[DFT-PBEsol] Te (space group Cmmm), (100) surface, 9.0 Å film (remark: doubtful): work function = 4.73 eV; vs lab value: Te (hexagonal, P3121): work function = 4.95 eV
[DFT (LDA)] WSTe (space group R3m), 2D sheet, number of layers: 2 (remark: doubtful): work function = 5.93 eV
[optB88-vdW] (001)-oriented rutile-type RuO2 surface, t_film = 4.6 Å: work function = 4.74 eV; vs lab value: RuO2 (P42/mnm): work function = 4.95 eV (uniformly oxidised above 600 C)
[DFT (r2SCAN)] PtPdSi2 (space group P21/m), (010) surface, 7.1 Å film: work function = 4.86 eV
[rev-vdW-DF2] ThCu2Ge2, (100) thin film, film thickness ~8 Å, plane indexed on the ordered lattice, Au replacing the outermost Cu atoms: work function = 4.68 eV
[rev-vdW-DF2] (11-20)-oriented HfN surface (space group P6_3mc), t_film = 3.5 Å: work function = 3.57 eV; vs lab value: HfN (Fm-3m): work function = 3.7 eV
[WC] (010)-oriented VWGe2Si2 surface (space group Cmmm), t_film = 4.0 Å: work function = 4.43 eV
[PW91] white tin (Sn), (101) face, t_film = 11.3 Å: work function = 4.04 eV; vs lab value: Sn (I41/amd): work function = 4.43 eV (contact potential difference)
[DFT-PBE] (110)-oriented Ti2CN surface (space group P4/mmm), t_film = 8.5 Å: work function = 3.56 eV
[AM05] (110)-oriented FeNi2 surface (space group I4/mmm), t_film = 7.1 Å: work function = 4.36 eV
[DFT-PBEsol] (10-10)-oriented PdCrSb2 surface (space group P-3m1), t_film = 7.1 Å: work function = 4.74 eV
[DFT-PBEsol] LuBi, (001) thin film, approx. thickness 12 Å, As instead of the outermost Bi: work function = 3.72 eV
[DFT (LDA)] (100)-oriented YTiGe surface (space group P4/nmm), t_film = 10.0 Å: work function = 3.70 eV
[DFT (r2SCAN)] Mg2LaNi (space group Cmcm), (001) surface, 12.4 Å film: work function = 3.25 eV
[DFT-PBEsol] ZrSnS2Se2 (space group Pm), 2D sheet, number of layers: 2 (remark: doubtful): work function = 5.94 eV
[DFT (r2SCAN)] (100)-oriented RuRh surface (space group C2), t_film = 12.6 Å: work function = 4.69 eV